Calculated properties

[ωB97M-V//ωB97X-D3(BJ)] the gas-phase reaction C6H5NH2 + Si(OCH3)(OSiH3)3 → CH3OH + Si(OSiH3)3(NHC6H5), second reactant: a molecular model of a methoxy group; surface modeled: silica (remark: not checked against measurements): singlet TS enthalpy relative to isolated reactants (T = 298 K) = 117.8 kJ mol⁻¹
[ωB97M-V//ωB97X-D3(BJ)] gas-phase reaction Si(OCH3)3(CH2CH2CH3) + Si(OH)(NH2)3 → Si(NH2)3(OSi(OCH3)2(CH2CH2CH3)) + CH3OH, second reactant: a molecular model of a silanol on nitride; surface modeled: silicon nitride (remark: not checked against measurements): singlet TS enthalpy relative to isolated reactants (T = 298 K) = 68.4 kJ mol⁻¹